Computed values

crystal & symmetry & method & calculated smallest valence-to-conduction band gap at the same k-point [eV] & direction-averaged hole mass mh (harmonic mean) [m0] \\
\hline
Mg2GeZn2O5 & R3m, #160 & HSEsol+SOC & 1.627 & 2.282 \\